First-principles data

HgZnGe2O6 (space group No. 15) by r2SCAN → calculated VBM–CBM gap 1.99 eV
Bi2ZrO4Se (space group P4/mmm) by DD-r²SCANH with spin-orbit coupling → calculated VBM–CBM gap 1.21 eV
TlIn7P8S32 (space group No. 81) by HSE06+D3 → calculated VBM–CBM gap 2.69 eV
TlSbO2 (space group No. 9) by HSE06 → calculated VBM–CBM gap 3.06 eV
AgCuMgSiTe4 (space group No. 7) by HSE06 → calculated VBM–CBM gap 1.50 eV
Li2MgNb4O8 (space group No. 10) by HSE06 → calculated VBM–CBM gap 2.27 eV
Ce4Ir3 (space group No. 220) by r2SCAN → calculated VBM–CBM gap 0.00 eV
ZrWTeO8 (space group P2) by r2SCAN → calculated VBM–CBM gap 2.55 eV